DFT results

compound & symmetry & system & functional & remark & result & measured \\
\hline
Sb2Te3 (antimony tritelluride) & R-3m & -1.5% (10-10) biaxial strain & r2SCAN+D3(BJ) & - & c 58.02 Å; density ρ 6.669 g cm⁻³; average nearest-neighbor distance 2.992 Å; shortest Sb–neighbor distance in the first coordination shell 2.944 Å; longest Sb bond length in the first coordination shell 3.196 Å; (10-10) out-of-plane strain 2.260 % & unstrained Sb2Te3 (rhombohedral, R-3m): density = 6.5 g/cm³ \\
Pb7SSe4Te2 & R-3m & -0.8% [11-20] uniaxial strain & DFT-r2SCAN & - & c 75.97 Å; density ρ 8.007 g cm⁻³; average nearest-neighbor distance 3.094 Å; shortest Pb–neighbor distance in the first coordination shell 3.019 Å; longest Pb bond length in the first coordination shell 3.232 Å; strain averaged over the two transverse directions 0.254 % & - \\
InGa2 & I4/mmm & +2% biaxial strain in the (001) plane & DFT-r2SCAN & doubtful: the k-mesh, or the interpolation on it, may be too coarse & c 10.77 Å; density ρ 6.592 g cm⁻³; average nearest-neighbor distance 2.936 Å; shortest Ga–neighbor distance in the first coordination shell 2.837 Å; longest Ga bond length in the first coordination shell 3.449 Å; (001) out-of-plane strain -1.907 % & - \\
AgCu2BiF8 & I-4 & -2.4% [110] uniaxial strain & DFT-r2SCAN & - & c 10.42 Å; density ρ 6.196 g cm⁻³; average nearest-neighbor distance 1.976 Å; shortest Cu–neighbor distance in the first coordination shell 1.904 Å; longest Cu bond length in the first coordination shell 1.915 Å; strain averaged over the two transverse directions 1.104 % & - \\
Zr2Co3Ni & R-3m & +1.5% biaxial strain in the (10-10) plane & DFT-r2SCAN & - & c 11.98 Å; density ρ 8.460 g cm⁻³; average nearest-neighbor distance 2.553 Å; shortest Zr–neighbor distance in the first coordination shell 2.813 Å; longest Zr bond length in the first coordination shell 3.003 Å; (10-10) out-of-plane strain -1.187 % & - \\
Ge2Sb2Se5 & Cm & +1% [100] uniaxial strain & DFT-r2SCAN & doubtful: the cells may differ in a second way, such as a distortion that only some of them made, so their differences needn't come from the stated change & c 9.105 Å; density ρ 5.431 g cm⁻³; average nearest-neighbor distance 2.608 Å; shortest Sb–neighbor distance in the first coordination shell 2.627 Å; longest Sb bond length in the first coordination shell 3.122 Å; strain averaged over the two transverse directions -0.554 % & - \\
Sr3Ca5Ni2S12 & R32 & -2.4% (11-20) biaxial strain & DFT-r2SCAN & - & c 13.18 Å; density ρ 3.401 g cm⁻³; average nearest-neighbor distance 2.530 Å; shortest Ca–neighbor distance in the first coordination shell 2.710 Å; longest Ca bond length in the first coordination shell 3.693 Å; (11-20) out-of-plane strain 2.115 % & - \\
Mg2ZrTiO6 & R3 & +2% (11-20) biaxial strain & DFT-r2SCAN & - & c 14.27 Å; density ρ 4.250 g cm⁻³; average nearest-neighbor distance 1.971 Å; shortest Ti–neighbor distance in the first coordination shell 1.887 Å; longest Ti bond length in the first coordination shell 2.150 Å; (11-20) out-of-plane strain -1.485 % & - \\